Computed values

At the r2SCAN+D3(BJ) level, ZrNb3S8 (space group P-3m1) shows a formation energy of -1.38 eV per atom.

According to PET-OMat-S (machine-learned potential), Sn3PbSe2Te2 (space group Fmm2, orthorhombic) has a formation energy of -0.37 eV per atom.

At the MACE-MPA-0 (machine-learned potential) level, Sc2ZrCu3 (space group P4/mmm) shows a formation energy of -0.22 eV per atom.

At the HSE06 level, Nb2AlN (space group P63/mmc, hexagonal) (remark: doubtful: it includes the strain energy of another functional's geometry) shows a formation energy of -0.82 eV per atom.